First-principles data

| Formula | Case | Theory | Remark | Average back-bond ICOHP to Ag before surface modification (bonds that stay intact, surface Ag that receives 1 added O) [eV] | Bond-averaged ICOHP for intact back bonds from surface Ag with 1 added O to neighboring Ag, after modification [eV] |
|---|---|---|---|---|---|
| Ag(111) surface carrying 13.9 adsorbed oxygen atoms per nm², with no termination before adsorption | 0.86 nm² supercell | r²SCAN+rVV10 | a rebuilt layer, which a real surface needn't reach; from a provisional projection | -0.61 | -0.56 |